| Compound | Space group | System | Method | Remark | Surface energy [J/m2] |
|---|---|---|---|---|---|
| germanium oxide | P4_32_12 | (100) surface plane, 5.0 Å film | PBEsol | - | 0.5 |
| CoPd | Pmmn | (100) surface, 5.3 Å film | MEAM (force field) | - | 2.0 |
| cesium monosilicide | Cmcm | (001) surface plane, 7.8 Å film | PBEsol | - | 0.4 |
| Cs2PtC2 | P-3m1 | (11-20) surface, 5.8 Å film | PBE | - | 0.1 |
| ordered Sc0.5Ga0.5N | R-3m | (11-20) surface plane, 9.3 Å film | LDA | - | 2.5 |
| Hf2PtCu | P4/mmm | (110) surface plane, 7.0 Å film | r²SCAN | - | 1.8 |
| hafnium dioxide | Pbca | (001) surface plane, 5.1 Å film | PBEsol | doubtful: it includes the strain energy of another functional's geometry | 1.6 |
| Sc2TaNbN4 | P-6m2 | (11-20) surface plane, 4.6 Å film | PET-MAD-S 1.6 (machine-learned potential) | - | 3.1 |